formula & symmetry & case & method & result & expt. \\
\hline
La9O20 & Cm, no. 8 & - & DFT-r2SCAN & volume 16 Å³ per atom & - \\
BaSrF4 & P4/mmm & - & DFT-HSE06 & theoretical band gap 8.5 eV & - \\
CrAlBeO4 & P4122, no. 91 & - & DFT-r2SCAN & net moment 0.0 μB per atom & - \\
Cu6P2Se5S3 & Pm & - & DFT-r2SCAN & density 5.07 g/cm³; energy above competing phases 0 meV/atom; cohesive energy 3.50 eV/atom & - \\
CdSiP2 & Pca21, no. 29 & - & r2SCAN+rVV10 & volume 21 Å³ per atom & - \\
InCo2Sm & Pmma, no. 51 & (001) face & RPBE & adsorption energy of H by RPBE -0.27 eV; adsorption energy of N by RPBE -0.04 eV; adsorption energy of H less that of N by RPBE -0.24 eV & - \\
Sr2FeMoO6 & Fm-3m & - & DFT-r2SCAN & largest atomic moment 3.74 μB; magnetisation 0.38 T; size of the spin polarisation at Fermi level 100 %; lead of parallel spins over the best other order 17 meV per magnetic atom & Sr2FeMoO6 (orthorhombic): saturation magnetisation 0.25 T \\
S3O9 & R3m & - & DFT-r2SCAN & bulk modulus 5 GPa & - \\
NiAg71Al8 & Pm & - & DFT-r2SCAN & shear modulus 30 GPa; Young's modulus 82 GPa & - \\
Ba2XeO6 & Fm-3m, no. 225 & - & DFT-HSE06 & theoretical least direct gap 4.00 eV; theoretical band gap with spin-orbit coupling 4.01 eV & - \\
In26WLiP26 & F-43m, no. 216 & (111) face & r2SCAN+rVV10 & surface energy 0.9 J/m² & - \\
orthorhombic TiGdO3 & - & - & r2SCAN+U & energy of formation -3.5 eV per atom & - \\
Zn23N16 & P1 & (2-10) surface & DFT-r2SCAN & surface energy 1.0 J/m² & - \\
Cu4Si5O12 & I-4 & - & DFT-HSE06 & volume 24 Å³ per atom & - \\
W2Si & P4/mmm, no. 123 & (001) face, slab: large & DFT-r2SCAN & adsorption energy of H2O by r2SCAN -0.53 eV; adsorption energy of NH3 by r2SCAN -1.02 eV; adsorption energy of H2O less that of NH3 by r2SCAN 0.49 eV & - \\
Sn3In3Au6Mg3Li7Na2 & P3m1, no. 156 & - & r2SCAN+rVV10 & elongation of the equilibrium shape 1; flatness of the equilibrium shape 1.44; share of the equilibrium shape on its main form of face 39 %; mean surface energy of the equilibrium shape 0.70 J/m²; formation energy of a 5 nm particle -0.338 eV per atom; sphericity of the equilibrium shape 0.89 & - \\